Simulation summary

A Zn atom (neighbours O at 1.94, 1.99, 2.01 and 2.02 Å; nearest metal Zn at 2.92 Å; 2.48 Å from the defect) at interstitial H (charge 0; as H on metal; nearest metals Zn at 1.8 Å, Zn at 1.8 Å, Zn at 2.5 Å, Zn at 2.6 Å and Ga at 2.8 Å) in amorphous InGaZnO4 of low density (5.53 g/cm³) was studied in HSE06 on r2SCAN geometries (remark: a learned potential made the glass; the structure isn't a minimum in HSE06; this form is never the stable one in HSE06), where its s-like net spin within the atom's PAW radius equals -0.002 electrons, its p spin population ρp inside the atom's PAW sphere equals -0.002 electrons and its d contribution to the atomic spin moment inside the PAW sphere equals 0.003 electrons. the H-doped bcc Mo Σ75 (3 -4 0)/(2 -11 10) 52.2° asymmetric GB (minimum-energy arrangement found, solute density 5.37 atoms nm⁻²) was studied in PBEsol (remark: not checked against measurements; a lower structure may exist), where its ΔE_seg averaged per solute atom, reference most stable site in bulk Mo (negative = bound) equals -0.87 eV.